Calculated properties

formula & space group & case & theory & remark & net unpaired spin on all aluminum atoms combined [electrons] & net unpaired spin on all nitrogen atoms combined [electrons] & net unpaired spin on all tungsten atoms combined [electrons] \\
\hline
wurtzite AlN & P63mc & W on Al's site, charge 0, spin 3/2, about Cs symmetry & r2SCAN on HSE06 geometries & the ground state is unsure & 0.38 & 0.71 & 1.91 \\